First-principles data

[DD-RSH-CAM] alpha-Ga2O3, N at the O position (remark: this charge state isn't settled): closest nitrogen–gallium distance, charge state -1 = 1.89 Å, N displacement from the ideal lattice site, charge state -1 = 0.05 Å
[HSE06 hybrid DFT] ZnInGaO4 (space group R3m), N on O's site, on the 3a site with 3 Ga neighbours at a mean 1.91 Å: closest nitrogen–gallium distance, charge state +1 = 1.97 Å, N displacement from the ideal lattice site, charge state +1 = 0.03 Å, closest nitrogen–gallium distance, charge state 0 = 1.93 Å, N displacement from the ideal lattice site, charge state 0 = 0.02 Å, closest nitrogen–gallium distance, charge state -1 = 1.87 Å, N displacement from the ideal lattice site, charge state -1 = 0.09 Å